According to DFT (r2SCAN), the Si_In–Oᵢ complex in c-indium oxide (charge +2, C1 symmetry) has an oxygen–oxygen bond distance in the defect centre of 1.366 Å, a mean separation of the defect's silicon atom from 3 neighbouring oxygen atoms of 1.762 Å and a total spin moment m_spin of 1 Bohr magnetons.

At the RPBE at r2SCAN's lattice level, Si on Zr's site next to interstitial O in monoclinic ZrO2 [P21/c] (charge +1, at a 3-fold site of O, C1 symmetry) shows an oxygen–oxygen bond distance in the defect centre of 1.371 Å and a mean separation of the defect's silicon atom from 2 neighbouring oxygen atoms of 1.767 Å.